With r²SCAN, we obtain for Pd5AgAu2 (#55) a spectral reflectance R(λ) at 450 nm of 55 %, a spectral reflectance R(λ) at 550 nm of 61 %, a spectral reflectance R(λ) at 633 nm of 64 % and a spectral reflectance R(λ) at 650 nm of 65 %.
Calculations on Na2HgSiS4 (I-4) with r2SCAN+rVV10 shifted to the HSE06 gap yield a no(589 nm) of 2.27 and a refractive index along the c axis at 589 nm of 2.23.